CoNi14Ru (Amm2) was studied in r2SCAN, where its states at the Fermi level per eV per atom of its element (Co 3d) equals 0.92, its states at the Fermi level per eV per atom of its element (Ni 3d) equals 1.01 and its states at the Fermi level per eV per atom of its element (Ru 4d) equals 0.71.

tetragonal HgPd6Pu (P4/mmm, No. 123) was studied in r2SCAN, where its states at the Fermi level per eV per atom of its element (Pu 6d) equals 0.42, its states at the Fermi level per eV per atom of its element (Pu 5f) equals 0.56, its states at the Fermi level per eV per atom of its element (Pd 4d) equals 0.20 and its states at the Fermi level per eV per atom of its element (Hg 5d) equals 0.039.

Within r2SCAN, tetragonal InCu2Pt5Ca2 (P4/mbm, No. 127) is found to have a states at the Fermi level per eV per atom of its element (Ca 3d) of 0.19, a states at the Fermi level per eV per atom of its element (Pt 5d) of 0.29, a states at the Fermi level per eV per atom of its element (Cu 3d) of 0.093, a states at the Fermi level per eV per atom of its element (In 5s) of 0.081 and a states at the Fermi level per eV per atom of its element (In 5p) of 0.58.

Within r2SCAN, hexagonal Ta5Ge3C (P63/mcm, No. 193) is found to have a states at the Fermi level per eV per atom of its element (Ta 5d) of 0.44, a states at the Fermi level per eV per atom of its element (Ge 4s) of 0.011, a states at the Fermi level per eV per atom of its element (Ge 4p) of 0.078 and a states at the Fermi level per eV per atom of its element (C 2p) of 0.10.

Within r2SCAN, ScAuGa (Pnma) is found to have a states at the Fermi level per eV per atom of its element (Sc 3d) of 0.65, a states at the Fermi level per eV per atom of its element (Au 5d) of 0.074, a states at the Fermi level per eV per atom of its element (Ga 4s) of 0.013 and a states at the Fermi level per eV per atom of its element (Ga 4p) of 0.30.

hexagonal In3RuY2 (P63/mmc, No. 194) was studied in r2SCAN, where its states at the Fermi level per eV per atom of its element (Y 4d) equals 0.73, its states at the Fermi level per eV per atom of its element (Ru 4d) equals 0.63, its states at the Fermi level per eV per atom of its element (In 5s) equals 0.034 and its states at the Fermi level per eV per atom of its element (In 5p) equals 0.24.

Within r2SCAN, Ta6Nb5 (C2/m) is found to have a states at the Fermi level per eV per atom of its element (Ta 5d) of 1.10 and a states at the Fermi level per eV per atom of its element (Nb 4d) of 1.06.

monoclinic Ir2TaSc (Pm, No. 6) was studied in r2SCAN, where its states at the Fermi level per eV per atom of its element (Sc 3d) equals 0.22, its states at the Fermi level per eV per atom of its element (Ta 5d) equals 0.76 and its states at the Fermi level per eV per atom of its element (Ir 5d) equals 0.31.

hexagonal Hf4C2SbS (P-6m2, No. 187) was studied in r2SCAN, where its states at the Fermi level per eV per atom of its element (Hf 5d) equals 0.38, its states at the Fermi level per eV per atom of its element (C 2p) equals 0.065, its states at the Fermi level per eV per atom of its element (Sb 5s) equals 0.017, its states at the Fermi level per eV per atom of its element (Sb 5p) equals 0.72 and its states at the Fermi level per eV per atom of its element (S 3p) equals 0.029.

Within r2SCAN, monoclinic AgPtBa2 (P21/m, No. 11) is found to have a states at the Fermi level per eV per atom of its element (Ba 5d) of 0.69, a states at the Fermi level per eV per atom of its element (Pt 5d) of 0.10 and a states at the Fermi level per eV per atom of its element (Ag 4d) of 0.022.

BaCaAgAu (Amm2) was studied in r2SCAN, where its states at the Fermi level per eV per atom of its element (Ba 5d) equals 0.99, its states at the Fermi level per eV per atom of its element (Ca 3d) equals 0.50, its states at the Fermi level per eV per atom of its element (Ag 4d) equals 0.029 and its states at the Fermi level per eV per atom of its element (Au 5d) equals 0.039.

Within r2SCAN, tetragonal W3V2Ta (P4/mmm, No. 123) is found to have a states at the Fermi level per eV per atom of its element (Ta 5d) of 0.53, a states at the Fermi level per eV per atom of its element (V 3d) of 0.83 and a states at the Fermi level per eV per atom of its element (W 5d) of 0.65.

Within r2SCAN, HfZrBiP (P63mc) is found to have a states at the Fermi level per eV per atom of its element (Hf 5d) of 0.39, a states at the Fermi level per eV per atom of its element (Zr 4d) of 0.46, a states at the Fermi level per eV per atom of its element (Bi 6s) of 0.007, a states at the Fermi level per eV per atom of its element (Bi 6p) of 0.048 and a states at the Fermi level per eV per atom of its element (P 3p) of 0.020.

CuAgIn2 (Imm2) was studied in r2SCAN, where its states at the Fermi level per eV per atom of its element (Cu 3d) equals 0.084, its states at the Fermi level per eV per atom of its element (Ag 4d) equals 0.043, its states at the Fermi level per eV per atom of its element (In 5s) equals 0.10 and its states at the Fermi level per eV per atom of its element (In 5p) equals 0.32.

Within r²SCAN+rVV10, hexagonal BiPtLa (P63mc, No. 186) is found to have a states at the Fermi level per eV per atom of its element (La 5d) of 0.21, a states at the Fermi level per eV per atom of its element (La 4f) of 0.019, a states at the Fermi level per eV per atom of its element (Pt 5d) of 0.036, a states at the Fermi level per eV per atom of its element (Bi 6s) of 0.004 and a states at the Fermi level per eV per atom of its element (Bi 6p) of 0.029.

Within r2SCAN, rhombohedral Au4Y3 (R-3, No. 148) is found to have a states at the Fermi level per eV per atom of its element (Y 4d) of 0.62 and a states at the Fermi level per eV per atom of its element (Au 5d) of 0.050.